## monoclinic ordered GeBr1.5Cl0.5 in P21, monoclinic
optB86b-vdW, at 0 K, by one route results
spontaneous polarization Ps: 12.2 μC/cm²

## monoclinic SrCa2C3S in P21, monoclinic
BEEF-vdW, at 0 K, by one route results
spontaneous polarization Ps: 4.9 μC/cm²

## Al(SO4)(OH) in C2/c
r²SCAN+rVV10, at 0 K, by one route results
spontaneous polarization Ps: 0.0 μC/cm²

## monoclinic Rb2Nb2OSe5 in P21, monoclinic
r²SCAN+rVV10, at 0 K, by one route results
spontaneous polarization Ps: 27.5 μC/cm²

## rhombohedral CsGeI3
vdW-DF-cx, at 0 K, by one route results
spontaneous polarization Ps: 13.6 μC/cm²

## rhombohedral Na4Cd3ZnF12 in R3, rhombohedral
r²SCAN, at 0 K, by one route results
spontaneous polarization Ps: 28.6 μC/cm²

## monoclinic Sr3Sn2GeTe6 in Pm, monoclinic
rev-vdW-DF2, at 0 K, by one route results
spontaneous polarization Ps: 26.8 μC/cm²

## BiNbO4 in C2
r²SCAN, at 0 K, by one route results
spontaneous polarization Ps: 115.7 μC/cm²